Simulation summary

transition-state theory on ωB97M-V//r2SCAN+rVV10 with a CCSD(T) cluster correction run on otherwise H-passivated Si(001)-2×1 surface, reaction SiH3CH3(g) → SiH2CH3* + H* (dissociative adsorption; SiH2CH3 goes to the Ge atom and H to the Si atom) at the two atoms of one dimer (bare Si and bare Ge), slab model with a 2.36 nm² lateral cell (remark: r2SCAN+rVV10 missed its lab check on barriers) finished: log10 of the rate of crossing the barrier in s⁻¹ (from the gas at 1 Torr, per free site, 400 °C) = 1.9, log10 of the rate of crossing the barrier in s⁻¹ (from the gas at 1 Torr, per free site, 600 °C) = 1.9, log10 of the rate of crossing the barrier in s⁻¹ (from the gas at 1 Torr, per free site, 800 °C) = 1.9, log10 of the rate of crossing the barrier in s⁻¹ (from the gas at 1 Torr, per free site, 1000 °C) = 2.0, log10 of the rate constant of crossing the barrier in s⁻¹ (from the adsorbed state, 400 °C) = 8.9, log10 of the rate constant of crossing the barrier in s⁻¹ (from the adsorbed state, 600 °C) = 9.6
harmonic transition-state theory on rev-vdW-DF2 run on splitting of Al(CH3)2Cl* into co-products Al(CH3)Cl* and CH3* on the (111) face of copper (remark: this method missed its lab check on barriers) finished: log10 of the forward rate constant in s⁻¹ (200 °C) = 7.8, log10 of the forward rate constant in s⁻¹ (300 °C) = 8.7, log10 of the forward rate constant in s⁻¹ (400 °C) = 9.3, log10 of the backward rate constant in s⁻¹ (300 °C, per site at unit coverages) = 10.9, log10 of the reaction probability per collision from the gas (300 °C) = -0.2
LC-ωPBE-D3(BJ)/SMD//B3LYP-D4 run on Si-O bond breaking by HF2⁻(aq) in SiO2 modeled as a Si(OSiH3)2(OH)-OH cluster, microsolvated by 3 extra waters, 1 mol/L etchant, associative route (remark: this method missed its lab check) finished: Gibbs energy barrier at 25 °C (largest rise from the reactants or any minimum reached first) = 58.3 kJ/mol, log10 of the Eyring rate per bond in s⁻¹ (25 °C, 1 mol/L of etchant) = 2.6
RPBE//rev-vdW-DF2 run on the reaction Mo(CH2CHCHCH2)(CH2CHCHCH)* → Mo(CH2CHCHCH2)* + CH2CHCHCH* on Mo(110) finished: activation barrier from the adsorbed reactant = 0.92 eV
HSE06 on r2SCAN geometries run on amorphous multicomponent oxide with In, Ga and Zn cations in a mole ratio of 10:1:1, In atom (neighbours O at 2.15, 2.17, 2.17, 2.19, 2.20 and 2.26 Å; nearest metal Ga at 3.02 Å; 5.28 Å from the defect) at an O vacancy (charge +1; the missing O was bonded to 3 In; nearest metals In at 1.7 Å, In at 2.1 Å, In at 2.7 Å, In at 3.0 Å and In at 3.5 Å) (remark: not checked against measurements; a learned potential made the glass; the structure isn't a minimum in HSE06; this method's Ga and In couplings were 30 to 70% too small in two measured radicals; the isotropic part lacks core polarization; this form is never the stable one in HSE06) finished: isotropic ¹¹⁵In hyperfine coupling = 31.6 MHz, principal ¹¹⁵In hyperfine value (smallest in size) = 29.1 MHz, principal ¹¹⁵In hyperfine value (middle in size) = 29.4 MHz, principal ¹¹⁵In hyperfine value (largest in size) = 36.2 MHz
r2SCAN+rVV10 run on zero-bias MIM junction of FE Hf0.5Zr0.5O2(001) (Pca2_1) with Mo(110) on both sides, 8 cation planes thick, ordered alloy, bcc Mo strained to fit the film, abrupt single-domain model, polarization counted from cubic fluorite, polarized from bottom to top, with one O vacancy between cation planes 1 and 2 from the bottom, on a site that is fourfold in the bulk, one per 79 Å², neutral cell, planes counted from the interface that the polarization points away from (remark: not checked against measurements; the defect is spread over several sites) finished: defect-induced band shift relative to the Fermi level in cation plane 1 = 0.03 eV, defect-induced band shift relative to the Fermi level in cation plane 2 = -0.23 eV, defect-induced band shift relative to the Fermi level in cation plane 3 = -0.24 eV, defect-induced band shift relative to the Fermi level in cation plane 4 = -0.17 eV, defect-induced band shift relative to the Fermi level in cation plane 5 = -0.12 eV, defect-induced band shift relative to the Fermi level in cation plane 6 = -0.08 eV
HSE06 run on polar orthorhombic HfO2 (Pca2_1), N dopant on an O site, charge +2, spin 1/2, on the O site with 3 Hf at a mean 2.10 Å, about C1 symmetry, nucleus: O with 4 Hf at 2.13 to 2.28 Å, 2.49 Å from the atom with the most spin (remark: the electron may be partly the host's own) finished: isotropic ¹⁷O hyperfine coupling a = -5.76 MHz, axial ¹⁷O hyperfine coupling b (A∥ = a + 2b) = -2.64 MHz, quadrupole coupling eQVzz/h of ¹⁷O = -1.48 MHz, field-gradient asymmetry η = 0.64, net spin on the atom (in its Voronoi cell) = 0.013 electrons, net s spin on the atom (in its PAW sphere) = 0.001 electrons
ωB97M-V/SMD//B3LYP-D4 run on fourth transition state in the aqueous cleavage of the Si-N bond of Si(NH2)3-NHSi(CH3)3 (a cluster model of SiCN) by HF, 3 further explicit waters, etchant at 1 mol/L, associative path; at this point: Si-N breaks finished: Si-N Wiberg bond order (bond to the leaving group) = 0.11, intrinsic atomic orbital charge on the central Si = 1.84 e, intrinsic atomic orbital charge on the leaving N = -1.00 e
LAK on r2SCAN geometries run on amorphous form of InGaZnO4, Ga atom (neighbours O at 1.87, 1.88, 2.02, 2.03 and 2.09 Å; nearest metal In at 3.03 Å; 2.71 Å from the defect) at interstitial H (charge +1; as a hydroxyl; nearest metals In at 2.5 Å, In at 2.7 Å, In at 2.7 Å, Ga at 2.7 Å and Ga at 2.8 Å) (remark: such values missed their lab check; a learned potential made the glass) finished: quadrupole coupling C_Q of ⁷¹Ga = -11.0 MHz, field-gradient asymmetry η = 0.51
r2SCAN+rVV10 run on bare C54-TiSi2(001), etch step HF(g) → F (on 1 Ti) + H (on 1 Si) (HF breaking its H-F bond), periodic surface cell, 1.57 nm² in area (remark: the surface is metastable, as it has a lower form) finished: F-H distance at the transition state (a bond that the reaction breaks) = 1.12 Å, lower bound on the transition state's imaginary frequency = 718 cm-1
HSE06 on r2SCAN+rVV10 geometries run on vacancy-compensated Co-doped Pca2₁ Hf0.5Zr0.5O2, Co on 3.12% of cation sites and vacancies on 1.56% of O sites, σ = 0, one Zr16Hf15CoO63 SQS supercell, coherent polarization reversal with polar/spacer layer exchange finished: calculated band gap (at the transition state) = 4.56 eV
CCSD(T)//PBE0-D3(BJ) run on gas-phase reaction H2O2 → 2 OH (remark: not checked against measurements) finished: reaction enthalpy at 298 K = 201.4 kJ/mol
PBEsol run on vacancy-compensated Sc-doped Pca2₁ ZrO2, Sc on 6.25% of cation sites and vacancies on 1.56% of O sites, (001) epitaxial film, biaxial strain of -2%, alloy modelled by one Zr30Sc2O63 SQS, spatially uniform switching by oxygen transit through the metal planes, via Pbcm (remark: not checked against measurements) finished: switching barrier = 118.7 meV per formula unit, energy of the reversed state relative to the start, with the dopants left in place = 1.4 meV per formula unit, spontaneous polarization (half the charge switched along c) = 65.3 μC/cm²
r2SCAN+rVV10 run on bare W(110) surface, reaction Hf(NMe2)4 → Hf(NMe2)3* + NMe2* (Hf(NMe2)4 = tetrakis(dimethylamido)hafnium) at a full inhibitor layer of HCOOH (bound by HCOOH → CHO2* + ½ H2; 7.4 per nm²), less one molecule per cell,, 1.48 nm² of surface per supercell (remark: the inhibitors move aside, over an unknown barrier) finished: Bader charge of the reacting W atom at the transition state = 0.11 e, Bader charge of the reacting Hf atom at the transition state = 2.58 e, Bader charge of the reacting N atom at the transition state = -1.20 e
transition-state theory on optB88-vdW//r2SCAN+rVV10 (no better than guessing on published processes) run on bare W(110) versus 4H-SiC(0001), with one OH on each top Si atom, initial uptake of tetrakis(dimethylamido)hafnium after the inhibitor aniline (100 Pa; a layer with a one-molecule gap in each cell wherever it stays), precursor at 10 Pa (remark: r2SCAN+rVV10 missed its lab check on sticking probabilities; first steps on ideal surfaces, not a film's selectivity; this approach missed its lab check on selectivity; uptake on W(110) may be too high; uptake on hydroxylated SiC may be too high) finished: log10 of the uptake rate on W(110) over that on hydroxylated SiC (150 °C) = 0.0, log10 of the uptake rate on W(110) over that on hydroxylated SiC (250 °C) = 0.0, log10 of the uptake rate on W(110) over that on hydroxylated SiC (350 °C) = 1.0
r2SCAN run on amorphous form of Ga2O3, O atom (bonded to 3 Ga; 3.47 Å from the defect) at an O vacancy (charge 0; the missing O was bonded to 3 Ga; nearest metals Ga at 1.5 Å, Ga at 1.7 Å, Ga at 2.0 Å, Ga at 2.8 Å and Ga at 3.1 Å) (remark: not checked against measurements; a learned potential made the glass; with the core hole its sign may differ) finished: initial-state O 1s binding-energy shift (relative to its element's mean in the defect-free film) = -0.21 eV, initial-state O 1s binding-energy shift (relative to the same atom without the defect) = -0.16 eV
r2SCAN + a Boltzmann size-effect model run on L12 ScIr3 (Pm-3m), monocrystalline with (110) top facet, current flow along [001], zero surface specularity (remark: not checked against measurements; its bulk resistivity comes from a calculation that missed its lab check) finished: thin-film resistivity at 295 K (5 nm thick) = 28.6 μΩ cm, thin-film resistivity at 295 K (10 nm thick) = 24.9 μΩ cm, thin-film resistivity at 295 K (20 nm thick) = 23.0 μΩ cm
LC-ωPBE-D3(BJ)/SMD//B3LYP-D4 run on aqueous cleavage of the Si-O bond of Si(OSi(OH)3)2(OH)-OSi(OH)3 (a cluster model of SiO2) by acid hydrolysis with H3O⁺, 3 added explicit waters, c(etchant) = 1 mol/L, direct no-adduct path instead of the lowest path located (remark: this method missed its lab check; probably too high, as the hydronium must stay beside the bond) finished: Gibbs energy barrier at 25 °C (largest rise from the reactants or any minimum reached first) = 101.5 kJ/mol
r2SCAN run on wurtzite GaN (P63mc), B on Ga's site next to Zn on Ga's site, charge -1, C1 symmetry, local vibrational mode: the 2nd highest of 8 (remark: may lie within the host's longitudinal optical band) finished: share of the mode's kinetic energy (on the defect's B) = 0.29, share of the mode's kinetic energy (on an N 1.60 Å from the defect's B) = 0.20, share of the mode's kinetic energy (on an N 1.67 Å from the defect's B) = 0.12, share of the mode's kinetic energy (on a nearby N) = 0.07, share of the mode's kinetic energy (on an N 1.70 Å from the defect's B) = 0.05, share of the mode's kinetic energy (on an N 1.68 Å from the defect's B) = 0.05
r2SCAN run on amorphous form of In2O3, O atom (bonded to 3 In; 2.93 Å from the defect) at interstitial H (charge +1; as a hydroxyl; nearest metals In at 2.5 Å, In at 2.5 Å, In at 2.7 Å, In at 2.8 Å and In at 2.9 Å) (remark: such values missed their lab check; a learned potential made the glass) finished: quadrupole coupling C_Q of ¹⁷O = 4.99 MHz, field-gradient asymmetry η = 0.43
r2SCAN run on CoSi2 (Fm-3m), freestanding (100) thin film (t = 0.71 nm), 5 atomic layers, Si-terminated on both sides, ordered F adlayer of 7.1 atoms/nm² on the top surface, T = 300 K, transport along [001] (remark: not checked against measurements) finished: ballistic conductance per width (Fermi level shifted by -0.2 eV) = 7.55 G₀/nm, ballistic conductance per width (Fermi level shifted by -0.1 eV) = 6.96 G₀/nm, ballistic conductance per width (Fermi level shifted by +0.1 eV) = 6.76 G₀/nm, ballistic conductance per width (Fermi level shifted by +0.2 eV) = 6.58 G₀/nm
ωB97M-V/SMD//B3LYP-D4 with 12 explicit outer waters and a learned potential's vibrations run on aqueous conversion of [Fe(C2H3O2)2(H2O)4]⁺ (octahedral, sextet, ligand bound by 2 carboxyl O) to [Fe(C2H3O2)2(H2O)3]⁺ (pentagonal bipyramidal, sextet, ligand bound by 4 carboxyl O), balanced by liquid water; ligand, in any protonation state: acetate (remark: not checked against measurements; unsure by about 10 kJ/mol) finished: standard Gibbs energy change at 25 °C = 4.0 kJ/mol
r2SCAN-D4//ωB97X-D3(BJ) run on gas-phase dissociative electron attachment e⁻ + InMe2(dmp) → InMe2⁻ + dmp, dmp: 3-dimethylaminopropyl (remark: not checked against measurements) finished: thermochemical threshold energy at 0 K = 1.77 eV
RPBE ΔSCF on r2SCAN+rVV10 geometries run on pristine Rh(111), surface Rh atom (bonded to 9 Rh, and to O of the adsorbate; 0.1 Å above the adsorbate-free surface's top heavy atom; one of 3 alike) beside intact adsorbed Si(OEt)4, at a coverage of 1.01/nm² (remark: its lab check passed, but had no case like this) finished: core-level Rh 3d5/2 binding energy (from the Fermi level, calibrated to one measured line) = 306.87 eV, core-level Rh 3d5/2 binding-energy shift (relative to the substrate's own line) = -0.35 eV
r2SCAN run on amorphous In-Ga oxide (In:Ga = 1:1), Ga atom (neighbours O at 1.81, 1.83 and 1.90 Å; nearest metal Ga at 2.88 Å; 1.77 Å from the defect) with the most spin in its sphere at an O vacancy (charge +1; the missing O was bonded to 1 In and 2 Ga; nearest metals Ga at 1.8 Å, Ga at 1.9 Å, In at 2.3 Å, In at 3.5 Å and Ga at 3.6 Å) (remark: a learned potential made the glass; this form is never the stable one in HSE06) finished: net s spin on the atom (in its PAW sphere) = 0.057 electrons, net p spin on the atom (in its PAW sphere) = 0.081 electrons, net d spin on the atom (in its PAW sphere) = 0.012 electrons
optB86b-vdW run on antiparallel bilayer of PtSe2 on SnS2 midway between AbC AcB and AbC BaC stacking, registry given bottom first, anions in caps, strained to a shared lattice constant a (remark: not checked against measurements; sensitive to the choice of valence shells) finished: energy relative to AbC AcB stacking = 23.97 meV per unit cell, interlayer spacing between the facing atomic planes = 3.075 Å
harmonic transition-state theory on RPBE//rev-vdW-DF2 run on the reaction Al(C2H5)2(EtCp)* → Al(C2H5)2* + (EtCp)* on Al/Ni-terminated NiAl(110) (remark: a bond is so stretched that an adsorbate may be little more than its pieces; only an estimate, as no saddle converged; the reactant is unbound in this method, so this means little) finished: log10 of the forward rate constant in s⁻¹ (200 °C) = 8.0, log10 of the forward rate constant in s⁻¹ (300 °C) = 8.9, log10 of the forward rate constant in s⁻¹ (400 °C) = 9.5
ωB97M-V//r2SCAN+rVV10 run on OH-terminated α-cristobalite SiO2(101), 4.9 single SiOH/nm², reaction O-Hf(OiPr)3* + H2O → O-Hf(OH)(OiPr)2* + iPrOH (co-reactant's ligand exchange; following O-H* + Hf(OiPr)4 → O-Hf(OiPr)3* + iPrOH; the grafted Hf is bonded to one O and one OH of the surface), slab model with a 1.63 nm² lateral cell (remark: r2SCAN+rVV10 missed its lab check on barriers; the reference surface relaxed to a lower form) finished: activation barrier (from the adsorbed state) = 0.51 eV, transition-state energy (relative to the separated reactants) = -0.37 eV, reverse barrier (from the adsorbed products) = 0.36 eV, overall barrier (largest rise from any state to a later one, desorption included) = 1.07 eV
CCSD(T)//PBE0-D3(BJ) run on gas-phase reaction HfCp2Me2 + HF → HfCpMe2F + CpH (remark: not checked against measurements; the barrier from the reactants' complex may be much higher) finished: activation enthalpy at 298 K (one step, from separated reactants) = 71.7 kJ/mol
r2SCAN+rVV10 run on P21/c monoclinic phase of HfO2 with Al dopants at 6.25% of cation sites and charge-neutralizing O vacancies at 1.56% of sites, Hf30Al2O63 SQS supercell, one configuration, matched to the polar phase's (001) plane at +3% biaxial strain, own lowest-energy orientation finished: density = 9.629 g/cm³, effective polar phonon frequency = 336 cm-1
optB88-vdW//PBE0-D3(BJ) run on gas-phase reaction SiF(CH3)3 → SiF(CH3)2 + CH3 (remark: not checked against measurements) finished: reaction enthalpy at 298 K = 374.5 kJ/mol
r2SCAN run on non-crystalline Ga-Zn oxide of metal composition Ga:Zn = 5:1, Ga atom (neighbours O at 1.79, 1.79 and 1.83 Å; nearest metal Ga at 2.73 Å; 1.98 Å from the defect) at an O vacancy holding one H (charge 0; as H on metal; the missing O was bonded to 2 Ga and 1 Zn; nearest metals Ga at 1.8 Å, Ga at 2.0 Å, Zn at 2.4 Å, Ga at 3.1 Å and Ga at 3.1 Å) (remark: a learned potential made the glass; this form is never the stable one in HSE06) finished: net s spin on the atom (in its PAW sphere) = 0.029 electrons, net p spin on the atom (in its PAW sphere) = 0.076 electrons, net d spin on the atom (in its PAW sphere) = 0.020 electrons